First-principles data

When the (10-13) surface of Cs2Ba [P63/mmc] is calculated with r²SCAN+rVV10 (remark: perhaps lowered by a distortion), the E_surf is 0.15 J/m².
When Zn3WN4 [Pmn21] is calculated with an optimally tuned hybrid (PBE-based), the tuned fraction of short-range exact exchange is 17.2 % and the Wannier function spread (tuning orbital) is 1.66 Å².
We ran r²SCAN on the cobalt platinum copper germanide Co₁₅Pt₅Cu₃Ge [P-3m1] and found that its volume is 12.1 Å³ per atom.
When BaSrZrTi₂O₈ [C2] is calculated with r²SCAN, the calculated minimum direct energy gap is 3.08 eV.
When Sr14Ni7O27 [Immm] is calculated with r²SCAN+U, the enthalpy of formation is -2.21 eV/atom.
When Ca(OH)2 [P-3m1] (scheme: MBD-FI, parts: layers) is calculated with HSE06 without dispersion (on r²SCAN+rVV10's structures), the E_exf (HSE06, no dispersion) is 7.4 meV/Å².
We ran r²SCAN on the platinum aluminum silicide Pt₆AlSi₂ [P-62m] and found that its density ρ is 15.66 g/cm3, its decomposition energy (negative if stable) is 145 meV atom⁻¹, its cohesive energy per atom is 5.91 eV/atom and its density of states at the Fermi level is 0.31 per eV per atom.
When the (102) surface of SrSiAs2 [I-42d] is calculated with r²SCAN+rVV10, the E_surf is 0.78 J/m².
We ran r²SCAN on intermetallic Ni₂PtGa₃ [P-3m1] (spin-restricted) and found that its bulk modulus B is 174 GPa.
When Os2Ir7B [P-6m2] is calculated with r²SCAN, the magnetic moment is 0.00 μB/atom.
We ran G0W0 from r²SCAN on Li2(NH3)Te [C2/m] and found that its calculated G₀W₀ quasiparticle band gap is 4.15 eV.
When brucite-type manganous hydroxide is calculated with r²SCAN+U+rVV10, the largest local moment is 4.29 Bohr magnetons, the magnetization is 0.00 T and the E(lowest non-FM order) − E(FM) is -3 meV per magnetic atom. In the lab, Mn(OH)2 (P-3m1) shows an ordered moment of 4.9 μB (trigonal, for Mn, 4.2 K).
When the (031) surface of Ir3GeSi2 [Pnma] is calculated with r²SCAN, the E_surf is 1.65 J/m².
We ran r²SCAN on Ti₄Au₂SiN₂ [P6₃/mmc] and found that its calculated energy band gap is 0.00 eV.
We ran B3LYP on Pt7GaO15F [R3] and found that its density ρ is 11.56 g/cm3 and its decomposition energy (negative if stable) is 173 meV atom⁻¹.
When Fe2O3 [Pbca] (ion: O, by: vacancy, directions: 1) is calculated with r²SCAN (on a learned potential's structures, which DFT didn't relax again where its forces were small, with any size correction from that potential's own relaxations) (remark: here with no correction for the supercell's size), the migration energy for vacancy-mediated O diffusion along the most favorable pathway is 0.58 eV.